## quartz (silicon dioxide) (P3221), cadmium substitutional on silicon (Cd_Si), μ_tot(q = 0) = 0 μB, μ_tot(q = -1) = 1 μB
DD-r2SCAN results
remark: it has rearranged away from the named sites; a lower electronic state was found; such values missed their lab check
reorganisation energy λ for q = 0, starting at the q = -1 equilibrium geometry: 4.05 eV
reorganisation energy λ for q = -1, starting at the q = 0 equilibrium geometry: 5.65 eV

## m-hafnia, vacancy on the oxygen sublattice next to hydrogen in an interstitial position (V_O–H_i), charge -2, spin 1/2, on the O site with 4 Hf at a mean 2.20 Å, about C1 symmetry, nucleus: Hf with 6 O at 2.06 to 2.26 Å, 3.38 Å from the atom with the most spin
HSE06 results
remark: hardly checked against measurements for such a metal; the orbital term is left out, and may be large; the isotropic part lacks core polarization
¹⁷⁷Hf isotropic hyperfine parameter a_iso: 84.5 MHz
axial part (A∥ − A_iso)/2 of the ¹⁷⁷Hf hyperfine tensor: 6.68 MHz

## interstitial H in amorphous InGaZnO4 (cooled at 270 K/ps), 168-atom sample no. 2, Fermi level at the conduction band minimum, against ½H2
HSE06 (relaxed in HSE06) results
remark: a learned potential made the glass; not checked against measurements; includes a lasting rearrangement of the glass
defect formation energy at the lowest-energy site (q = -1, OH beside two trapped electrons): -0.27 eV

## zinc-blende gallium antimonide (F-43m), tungsten in an interstitial position (W_i)
DD-RSH-CAM results
remark: an unsure finite-size correction; a lower state may be missing; spin-orbit coupling matters here, and is left out; less sure for a partly filled d or f shell; a charge may not be stable; this method missed its lab check
(1+/2+) CTL above the VBM: 0.10 eV
(1+/2+) CTL below the CBM: 0.92 eV

## Ru (0001), bare, tetrakis(dimethylamido)hafnium adsorbed on a full inhibitor layer of butanoic acid (bound by nPrCOOH → C4H7O2* + ½ H2; 6.3 per nm²), cell footprint 1.57 nm², gas pressure set to 10 Pa
transition-state theory on rev-vdW-DF2//r2SCAN+rVV10 results
remark: not checked against measurements; with estimated vibrations
log10 θeq of the intact molecule at 250 °C, neglecting reactions: -11.5

## gas-phase ion-pair formation e⁻ + Hdmae → CH2NMe2⁺ + CH2OH⁻ + e⁻, parent molecule: 2-dimethylaminoethanol
r2SCAN-D4//ωB97X-D3(BJ) results
remark: not checked against measurements
minimum energy thermochemically required for the reaction at 0 K: 9.12 eV

## product complex of the gas-phase protolysis CoCp(CO)2 + HCOOH → Co(HCOO)(CO)2 + CpH, calculated as a singlet
PBE0-D3(BJ)//ωB97X-D3(BJ) results
remark: not checked against measurements
enthalpy relative to the separated reactants at 298 K: 62.3 kJ/mol

## F⁻-induced Si–C bond rupture in Si(OH)3-CH2SiH3 (a molecular model of SiC or SiCO) in aqueous media, 2 additional explicit H₂O, etchant at 1 mol L⁻¹, associative reaction path
PBE0-D3(BJ)/SMD//B3LYP-D4 results
remark: this method missed its lab check
Gibbs free energy of association of the separated reactants into the reactant complex at 25 °C: -3.2 kJ/mol
Gibbs free energy of the first transition state (Si-F bond formation) relative to the separated reactants at 25 °C: 41.6 kJ/mol
Gibbs free energy of the intermediate (adduct) relative to the separated reactants at 25 °C: 32.2 kJ/mol
Gibbs free energy of TS2 (Si–C bond cleavage with H transfer) relative to the separated reactants at 25 °C: 117.3 kJ/mol
relative free energy of the product complex (PC) at 25 °C, with the sum of the isolated reactants set to zero: -55.7 kJ/mol